L21 Ni2NbGa | r2SCAN | maximum phonon frequency 241 cm-1 | first moment of the normalized phonon density of states 149 cm-1 | first-moment Debye temperature 286 K | largest gap in the phonon spectrum 0 cm-1 | vibrational energy at 0 K 27.7 meV atom⁻¹ | c_v at 298 K 0.339 kJ/(kg K); vs experiment: Debye temperature 240 K (Heusler)